Compound; Space group; System; Functional; Remark; Result
bare tungsten(110); -; "reaction MoOCl4 → MoOCl3* + Cl* at a full inhibitor layer of 3-hexyne (bound by hexyne → C6H9* + ½ H2; 3.4 per nm²), 1.48 nm² cell"; r²SCAN+rVV10; "not checked against measurements; its electronic state is in doubt"; transition-state energy (relative to the separated reactants) -0.52 eV
amorphous multicomponent oxide with In, Ga and Zn cations in a mole ratio of 3:1:2; -; "O atom (bonded to 3 In and 1 Ga; 3.15 Å from the defect) at interstitial H (charge +1; as a hydroxyl; nearest metals In at 2.6 Å, In at 2.7 Å, In at 2.8 Å, Ga at 2.8 Å and In at 2.9 Å)"; r2SCAN; "such values missed their lab check; a learned potential made the glass"; "quadrupole coupling C_Q of ¹⁷O 3.25 MHz; field-gradient asymmetry η 0.47"
ZnTe; F-43m; Ni on Zn's site; r²SCAN+rVV10; -; "unpaired electrons (charge 0) 2; unpaired electrons (charge -1) 1; unpaired electrons (charge -2) 0.0; local moment on the Ni atom (charge 0, in its PAW sphere) 1.27 μB; local moment on the Ni atom (charge -1, in its PAW sphere) 0.83 μB"
dissociative electron capture by gaseous TaCl₂Br to give TaCl₂⁻ and atomic bromine; -; -; B2GP-PLYP-D3(BJ)//ωB97X-D3(BJ); "not checked against measurements; a ground state's spin is unsure"; thermochemical threshold energy at 0 K 2.56 eV
*Al(C₂H₅)Cl₂ → *Al(C₂H₅)Cl + *Cl on the Al/Ni-terminated NiAl(110) facet; -; -; rev-vdW-DF2; "this method missed its lab check; the saddle has no imaginary mode on a rigid slab"; "activation barrier from the adsorbed reactant 0.37 eV; energy of the transition state relative to the gas-phase reactant -1.27 eV"
bare RuAl(110); -; "surface Al atom (bonded to 6 Ru and 2 Al, and to Hf of the adsorbate; 0.3 Å below the adsorbate-free surface's top heavy atom) beside intact adsorbed HfCl4, coverage 1.00 per nm²"; PBEsol ΔSCF on r²SCAN+rVV10 geometries; "its lab check passed, but had no case like this; its calibration, in a metal, may not carry over; at best metastable, as a reacted form is lower"; core-level Al 2p3/2 binding energy (from the Fermi level, calibrated to one measured line) 71.26 eV
amorphous InGaZnO₄ with a surface OH density of 6.9 nm⁻²; -; "surface O atom (bonded to H and 2 Zn, and to Mg of the adsorbate; 0.3 Å below the adsorbate-free surface's top heavy atom; one of 2 alike) beside intact adsorbed MgCp2, coverage 0.86 per nm²"; PBEsol ΔSCF on r²SCAN+rVV10 geometries; "its lab check passed, but had no case like this; one small patch, and a learned potential made the glass; the surface is metastable, as it has a lower form; partly dissociated, with a bond stretched by over 18%; a bond of the surface opens"; "core-level O 1s binding energy (from the vacuum level of the adsorbate-free surface, calibrated to one measured line) 536.41 eV; core-level O 1s binding-energy shift (relative to the substrate's own line) 1.76 eV"
CH₃C(C)O(ads) on Mo(110); -; -; RPBE//rev-vdW-DF2; the same calculation in rev-vdW-DF2 missed its lab check; formation energy (against CH4(g), H2O(g) and H2(g)) 2.96 eV
CH3C(C)CH adsorbed on Ru(10-11); -; -; r²SCAN+rVV10//rev-vdW-DF2; the same calculation in rev-vdW-DF2 missed its lab check; formation energy (against CH4(g) and H2(g)) 2.72 eV
bare copper(111); -; "reaction [C4H9S]* + AlMe3 → Me* + [C4H9S]AlMe2 (AlMe3 = trimethylaluminium) at a full inhibitor layer of butanethiol (bound by BuSH → C4H9S* + ½ H2; 6.1 per nm²), 1.48 nm² cell, gas at 10 Pa"; transition-state theory on optB88-vdW//r²SCAN+rVV10; "not checked against measurements; a higher saddle may lie on the way; from a constrained structure, not a true saddle; with estimated vibrations"; "Arrhenius activation energy of the reaction from the adsorbed state (250 °C) 2.78 eV; log10 of the rate constant of the reaction from the adsorbed state in s⁻¹ (250 °C) -15.4; log10 of the reaction probability per collision (250 °C) -27.9"
hexagonal Ga5 Lu3 Ni1; P-62m; r2SCAN structure; LAK; -; "ballistic conductance per area (across the (0001) plane) 0.258 ×10¹⁵ S/m²; ballistic conductance per area (across the (10-10) plane) 0.254 ×10¹⁵ S/m²; ballistic conductance per area (across the (11-20) plane) 0.248 ×10¹⁵ S/m²; ballistic conductance per area (across the (10-11) plane) 0.275 ×10¹⁵ S/m²"
atomic Cl adsorbed on Si-terminated MnP-type RhSi(011) (axes b < a < c) precovered with 3.8 (Cp) per nm²; -; 1.58 nm² cell; r²SCAN+rVV10//rev-vdW-DF2; "the same calculation in rev-vdW-DF2 missed its lab check on clean surfaces; the layer rearranges into a higher form than its reference, and a lower one may exist; the search may have missed a lower arrangement of the layer; the clean surface's cell may differ in width"; change in adsorption energy from the clean surface (positive if weaker) 0.40 eV
third activated complex of the reaction in which an aqueous HF₂⁻ ion breaks the germanium–oxygen bond of the GeO₂ model compound GeF₃-OGe(OH)₃; -; "3 further explicit waters, etchant at 1 mol/L, associative path; at this point: Ge-O breaks and 3 H transfers"; ωB97M-V/SMD//B3LYP-D4; -; "Ge-O Wiberg bond order (bond to the leaving group) 0.05; intrinsic atomic orbital charge on the central Ge 1.90 e; intrinsic atomic orbital charge on the leaving O -0.86 e"
amorphous multicomponent oxide with In, Ga and Zn cations in a mole ratio of 1:4:1; -; "metal with a share of the trapped electrons at interstitial H (charge -1; with two electrons trapped on metals)"; HSE06 ΔSCF on r²SCAN geometries; "not checked against measurements; a learned potential made the glass; without the cell's charged background, about 0.2 eV higher per unit of positive charge; some sites may ionize in a larger cell; most sites include a lasting rearrangement of the glass; most sites are probably less stable than at charge +1"; "core-level In 3d binding-energy shift (relative to its element's mean in the defect-free film, mean over 9 sites where that is In) -0.55 eV; core-level In 3d binding-energy shift (relative to its element's mean in the defect-free film, lowest of 9 sites where that is In) -0.99 eV; core-level In 3d binding-energy shift (relative to its element's mean in the defect-free film, highest of 9 sites where that is In) -0.08 eV"
orthorhombic Rh2 Si1; Pnma; vacancy-mediated Rh self-diffusion jump, 2.8 Å jump with fractional vector -0.37, 0, 0.27, from the 4c Rh site whose nearest neighbor is Si at 2.47 Å to the 4c Rh site whose nearest neighbor is Si at 2.39 Å; r²SCAN + a wind-force scattering model; "this method missed its lab check; its sign is often wrong in transition metals"; "electron-wind coefficient K, the wind's effective charge times the resistivity (negative if pushed along the electron flow) (current along the jump) -120 μΩ cm; electron-wind coefficient K, the wind's effective charge times the resistivity (negative if pushed along the electron flow) (current along a) -119 μΩ cm; electron-wind coefficient K, the wind's effective charge times the resistivity (negative if pushed along the electron flow) (current along c) -121 μΩ cm"
cubic Al; Fm-3m; Si randomly substituted for Al, 2.9 per 100 lattice sites; r²SCAN on PBEsol geometries; -; density of states at the Fermi level 0.36 states/(eV atom)